Experiment gives ZnO (P63mc) at ambient pressure a thermal conductivity of 0.6 W/(cm K). PET-MAD-S 1.6+D3(BJ) (machine-learned potential) predicts that ZnO [F-43m, no. 216] (8 GPa) has a mean lattice thermal conductivity at 300 K of 55.10 W/(m K) and a mean lattice thermal conductivity at 300 K with a single isotope of each element of 63.03 W/(m K).
In the lab, AlP (sphalerite, F-43m) shows a thermal conductivity of 92 W/(m K) (300 K). In the lab, AlP (zincblende, F-43m) shows a thermal conductivity of 0.9 W/(cm K). PET-OMat-S (machine-learned potential) predicts that 2H-AlP has a mean lattice thermal conductivity at 300 K of 80.12 W/(m K), a lattice thermal conductivity across the c axis at 300 K of 81.98 W/(m K), a lattice thermal conductivity along the c axis at 300 K of 76.41 W/(m K) and a mean lattice thermal conductivity at 300 K with a single isotope of each element of 80.12 W/(m K).